First-principles data

Within r2SCAN+U, Ruddlesden-Popper Sr<sub>3</sub>Fe<sub>2</sub>O<sub>6</sub> is found to have an energy separation to the next valence band of the same spin of 0.00 eV.
Within DFT (r2SCAN), MgNi<sub>3</sub>As<sub>2</sub> in C2/m is found to have a closest Ni–As contact distance of 2.25 Å, a closest Mg–Ni contact distance of 2.78 Å and a closest Mg–As contact distance of 2.79 Å.
Ti<sub>10</sub>Ga<sub>6</sub>C in P-31m was studied in DFT (r2SCAN), where its density of electronic states at ε<sub>F</sub> equals 0.70 per eV per atom.
Within DFT (r2SCAN), MoCrP in P-62m is found to have a mean Mo Bader volume of 14.1 Å3, a mean Cr Bader volume of 9.7 Å3 and a mean P Bader volume of 15.2 Å3.
Rh<sub>6</sub>SnSb in Fm-3m was studied in DFT (r2SCAN), where its cell volume per atom equals 15 Å³/atom.
Within DFT (r2SCAN), YPt<sub>2</sub>O<sub>6</sub> in P-31m is found to have a cell volume per atom of 13 Å³/atom.
Ca3Ag2Sn in P-3m1 was studied in DFT (r2SCAN), where its Ca 3d projected DOS at the Fermi level (states/eV per Ca atom) equals 0.29, its Ag 4d projected DOS at the Fermi level (states/eV per Ag atom) equals 0.019, its Sn 5s projected DOS at the Fermi level (states/eV per Sn atom) equals 0.024 and its Sn 5p projected DOS at the Fermi level (states/eV per Sn atom) equals 0.18.
PtCu<sub>6</sub>Zn<sub>2</sub> in C2/m was studied in DFT (r2SCAN), where its electron occupation of the 5d subshell per platinum atom equals 9.3, its occupied Pt 5d band center relative to the Fermi level equals -3.50 eV, its electron occupation of the 3d subshell per copper atom equals 9.8, its occupied Cu 3d band center relative to the Fermi level equals -3.07 eV, its electron occupation of the 3d subshell per zinc atom equals 10 and its occupied Zn 3d band center relative to the Fermi level equals -7.65 eV.